[GFN1-xTB (tight binding)] 4H-Ge [P63/mmc], neutral vacancy (Va_Ge) (site 2 of 2), 32-site supercell, all Δμ = 0 relative to the elemental phases: energy of formation = 0.78 eV
[SevenNet-l3i5 (machine-learned potential)] TaNbO5 [Pm], neutral vacant O site (Va_O) (site 5 of 5), 28-site supercell, all Δμ = 0 relative to the elemental phases: energy of formation = 4.99 eV
[rVV10] GeSc2Se2Te2 [R3m], neutral Se on the Ge site (Se_Ge), 28-site supercell, all Δμ = 0 relative to the elemental phases: energy of formation = 0.75 eV
[SevenNet-l3i5+D3(BJ) (machine-learned potential)] GeSSe [C2], neutral Se on the S site (Se_S), 36-site supercell, all Δμ = 0 relative to the elemental phases: energy of formation = 0.30 eV
[SevenNet-0+D3(BJ) (machine-learned potential)] HfSSe [P3m1], neutral vacant S site (Va_S), in-plane strain: +1.5% biaxial, plane: (0001), cell size: 27 atoms, μi = μi(pure element): energy of formation = 3.30 eV
[AM05] GeSiO4 [Cmmm], neutral vacant Ge site (Va_Ge), 24-site supercell, all Δμ = 0 relative to the elemental phases (remark: doubtful: it includes the strain energy of another functional's geometry): energy of formation = 10.11 eV
[SevenNet-0 (machine-learned potential)] Nb5Sb4 [I4/m], neutral interstitial O atom (O_i), 27-site supercell, all Δμ = 0 relative to the elemental phases: energy of formation = -3.49 eV
[DFT (PBEsol)] B2CS [R3m], neutral interstitial H atom (H_i), 28-site supercell, all Δμ = 0 relative to the elemental phases: energy of formation = 1.28 eV
[DFT (PBEsol)] LaYNb2O8 [C2], neutral Y on the Nb site (Y_Nb) (site 1 of 2), 24-site supercell, all Δμ = 0 relative to the elemental phases: energy of formation = 3.65 eV
[DFT (PBE)] BaTiO3 [Pm], neutral Ba vacancy, 30-atom cell, from the pure elements: energy of formation = 8.38 eV
[PBE+D3(BJ)] Sn2S3Se [P3m1], neutral vacant S site (Va_S) (site 2 of 6), 36-site supercell, all Δμ = 0 relative to the elemental phases: energy of formation = 1.52 eV
[revTPSS] Li2AgIn2 [R3m], neutral Li on the In site (Li_In) (next to 4 Ag, 3 In and 7 Li), 35-site supercell, all Δμ = 0 relative to the elemental phases (remark: doubtful: it includes the strain energy of another functional's geometry): energy of formation = -0.20 eV